{"formula": "Sr2SiH8", "sg": "C2/m", "xc": "evGW0@r²SCAN", "calculated band gap E_g [eV]": 5.22}
{"formula": "ZnInGaSnN4", "sg": "Pm", "xc": "OFR2", "calculated band gap E_g [eV]": 0.00}
{"formula": "Br3F", "sg": "Cmc21", "case": "at 6 GPa", "xc": "rev-vdW-DF2", "calculated band gap E_g [eV]": 0.68}
{"formula": "C6N4", "sg": "P21/c", "case": "at 4 GPa", "xc": "HSE06+D3", "calculated band gap E_g [eV]": 2.78}
{"formula": "NbCuAl", "sg": "Imma", "xc": "r²SCAN+rVV10", "calculated band gap E_g [eV]": 0.00}
{"formula": "Si3Ge6C", "sg": "R3m", "xc": "BEEF-vdW", "calculated band gap E_g [eV]": 0.00}
{"formula": "Li2CAs2", "sg": "I4/mmm", "xc": "HSE06@PBE", "calculated band gap E_g [eV]": 1.16}
{"formula": "LaFe2CoC", "sg": "P4/mmm", "xc": "r²SCAN+SOC", "calculated band gap E_g [eV]": 0.00}
{"formula": "MnGaGe", "sg": "P4/nmm", "case": "+3.6% biaxial strain in the (001) plane, other dimensions held", "xc": "PBEsol+DMFT", "calculated band gap E_g [eV]": 0.00}
{"formula": "SrAl2P2", "sg": "P63/mmc", "xc": "r²SCANh", "calculated band gap E_g [eV]": 0.79}
{"formula": "Pt5Se9Te", "sg": "Cm", "case": "-1.2% uniaxial strain along [001]", "xc": "rev-vdW-DF2", "calculated band gap E_g [eV]": 0.00}
{"formula": "TiZr2S5Se", "sg": "Cm", "case": "-2.25% biaxial strain in the (001) plane", "xc": "PBE0", "calculated band gap E_g [eV]": 1.65}